Simulation summary

## Au4BaPd2 (I4/mmm)
GGA-PBEsol results
elastic constant C33: 195.2 GPa
elastic constant C44: 31.81 GPa
Poisson's ratio (Hill average): 0.364
longitudinal speed of sound in a polycrystal: 3.454 km/s
transverse speed of sound in a polycrystal: 1.599 km/s
elastic Debye temperature: 200.1 K

## Li6TePo2 (Immm)
GGA-PBEsol results
remark: doubtful
electron effective mass: 0.34 electron masses

## IrPSb (P21/c), -1.5% biaxial strain in the (001) plane
r²SCAN results
energy relative to the unstrained cell: 10.32 meV/atom
mean in-plane stress, positive in tension: -6.076 GPa

## Al3As2Sb (P3m1)
r²SCAN results
lowest optical phonon at the zone centre (negative if imaginary): 39.84 cm⁻¹
mean lattice thermal conductivity at 300 K: 35.18 W/(m K)
lattice thermal conductivity across the c axis at 300 K: 43.08 W/(m K)
mean lattice thermal conductivity at 300 K with a single isotope of each element: 35.57 W/(m K)